With rev-vdW-DF2, we obtain for an isolated sheet of B2CTe in P3m1, No. 156 (1L) (remark: doubtful: differences from other cells or methods may come from unequal k-meshes, smearings or other settings) a density of states N(E) averaged over approximately E_F ± 0.2 eV of 0.260 states/eV per atom.
Calculations on a neutral N self-interstitial (N_i) in beta-N4Si3 (in the nitrogen-rich limit, using a cell of 28 atoms) with PET-OMat-S+D3(BJ) (machine-learned potential) yield an energy of formation of 4.93 eV.
Calculations on an isolated sheet of BiGeInTe4 in R3m, No. 160 (2 monolayers) with rVV10 yield a cleavage energy E_cl of 0.44 J/m2.
Calculations on the neutral Ga vacancy (V_Ga) (site 2 of 2) in ordered In0.75Ga0.25Se in P3m1, No. 156 (48-atom supercell, elemental reference states) with DFT-LDA (remark: doubtful: it includes the strain energy of another functional's geometry) yield an energy of formation of 2.05 eV.
With DFT (PBE), we obtain for substitutional Mg on the Cu site (Mg_Cu) in chalcopyrite CuGaSe2 (1 in every 8 substituted) a calculated E_gap (HOMO-LUMO) of 0.000 eV.
Calculations on a sheet of Bi2OS2 with LAK yield an IP of 5.35 eV.
Calculations on CuPSr in P63/mmc, No. 194 with rSCAN yield a density of states N(E) averaged over approximately E_F ± 0.4 eV of 0.089 states/eV per atom.
Calculations on an isolated sheet of ordered NbTe0.25S0.75Se with DFT (PBE) yield a work function φ of 4.86 eV.
With MACE-MPA-0 (machine-learned potential), we obtain for GeNiPdSi in Pmc21, No. 26 (remark: without LO-TO splitting) a highest Γ-point phonon frequency of 331 cm^-1.
With PET-OMat-S (machine-learned potential), we obtain for Al3AsB2GaP5 in Cm, No. 8 a VRH shear modulus G of 58.50 GPa, a Young's modulus (Voigt–Reuss–Hill average) of 145.4 GPa, an ω_max(Γ) of the simulation cell of 637.2 cm^-1, an energy relative to the composition-weighted average of GaAl3B2P6 and GaAl3B2As6 in their Cm forms of -6.588 meV per atom, a Poisson's ratio (Hill) of 0.243 and a theoretical Vickers hardness (H_v, empirical model) of 8.834 GPa.
Calculations on the neutral O vacancy (V_O) (next to 1 W) in O3W in Cmcm, No. 63 (in the tungsten-rich limit, using a cell of 32 atoms) with DFT (PBEsol) (remark: doubtful) yield an energy of formation of 1.02 eV.
Calculations on ZrTiRe4 in P63mc with DFT-LDA yield a density of states N(E) averaged over approximately E_F ± 0.4 eV of 1.057 states/eV per atom.
Calculations on ordered Sn0.25Ge0.75 in R3m, No. 160 with r²SCAN+rVV10 yield a density of states N(E) averaged over approximately E_F ± 0.2 eV of 0.049 states/eV per atom.
Calculations on the neutral Te vacancy (V_Te) in ordered MnSe0.5Te0.5 in Cm, No. 8 (32-atom simulation cell) with HSE03 yield a total spin magnetic moment of the cell of 0.000 Bohr magnetons and a highest spin moment of any atom of 4.448 Bohr magnetons.
Calculations on an isolated sheet of Cu2S4W in P-42m, No. 111 (1L) with r²SCAN+D3(BJ) yield a cleavage energy E_cl of 0.33 J/m2.
Calculations on the neutral S vacancy (V_S) (next to 3 Cd and 1 Zn) in ordered Mg0.25Cd0.5Zn0.25S in P3m1, No. 156 (32-atom supercell, elemental reference states) with r²SCAN+D3(BJ) yield an energy of formation of 3.02 eV.
Calculations on an isolated sheet of alpha-Cl3Ti (1L) with HSE06 hybrid DFT yield a net spin moment of 0.25 μB/atom.
Calculations on the (100) facet of Al3AsP2 in Imm2, No. 44 (5.8 Å thick film) with DFT-LDA yield an IP of 5.67 eV.
With PW91, we obtain for the neutral F vacancy (V_F) (site 4 of 5) in CaF7HSr3 in Amm2, No. 38 (24-atom supercell, elemental reference states) (remark: doubtful: it includes the strain energy of another functional's geometry) an energy of formation of 6.45 eV.
With PBE+D3, we obtain for a neutral B-on-P antisite (B_P) in AlBNP in P3m1, No. 156 (-1% biaxial strain in the (0001) plane of the ordered structure, 36-atom supercell, referenced to the pure elements) (remark: doubtful: it includes the strain energy of another functional's geometry) an energy of formation of 3.00 eV.
Calculations on Co substituting for Ti in Sr2TiNbO6 in P4/mmm (1 in 4) with HSEsol yield a total spin magnetic moment of the cell of 1.445 Bohr magnetons and a highest spin moment of any atom of 2.566 Bohr magnetons.
Calculations on the (001) facet of HNaS in P21/m, No. 11 (11.6 Å thick film) with r2SCAN meta-GGA yield an E_surf of 0.22 J/m2.
Calculations on the (100) facet of B4Cr3 in Immm, No. 71 (7.2 Å thick film) with DFT (PBEsol) (remark: doubtful) yield an E_surf of 4.02 J/m2.
Calculations on the (11-20) facet of wurtzite ClCu (3.7 Å thick film) with DFT-LDA yield a CBM depth below vacuum of 3.36 eV.
With DFT (PBE), we obtain for KNaTaNbO6 in Pmmm (remark: doubtful) a hole effective mass (harmonic mean over directions) of 1.829 mₑ.
Calculations on the (11-20) facet of AgInNi in P3m1, No. 156 (8.9 Å thick film) with DFT (PBEsol) yield an E_surf of 1.00 J/m2.
Calculations on the (100) facet of Cu2Sb2Sr in P4/nmm, No. 129 (11.3 Å thick film) with r2SCAN meta-GGA yield an average nearest-neighbor distance ⟨d_NN⟩ of 2.734 Å, a geometric slab thickness excluding atomic radii of 9.517 Å and a shortest interatomic contact of 2.547 Å.
With DFT (PBEsol), we obtain for substitutional Al on the Si site (Al_Si) (next to 3 C) in CSi3 in R3m, No. 160 (1 in every 21 substituted) an energy of substitution of -1.10 eV.
With PET-OMat-S (machine-learned potential), we obtain for the (10-11) facet of heazlewoodite (Ni3S2) (4.1 Å thick film) an E_surf of 0.77 J/m2.
Calculations on an isolated sheet of 3R-S2W in R3m, No. 160 (1L) with rev-vdW-DF2 yield a cleavage energy E_cl of 0.37 J/m2.
Calculations on the (001) facet of AsIn in Pa-3, No. 205 (11.1 Å thick film) with r2SCAN meta-GGA yield an IP of 5.00 eV. Experimentally, AsIn (F-43m) has an ionisation energy of 5.31 eV (photothreshold).
With DFT (PBEsol), we obtain for the (11-20) surface of hexagonal La2O2S in P-3m1 (6.0 Å film) a CBM depth below vacuum of 1.77 eV.